Crystal & Space group & Case & Method & Minimum optical phonon frequency ω$_{min}$ at the Γ point (imaginary modes negative) [cm⁻¹] \\
\hline
Sn$_{3}$SeTe$_{2}$ & P-3m1, #164 & -1% uniaxial strain along [0001] & r2SCAN meta-GGA & -56.37 \\
Ta$_{4}$OsFe$_{3}$ & P4/mmm, #123 & - & GGA-PBEsol & 105.0 \\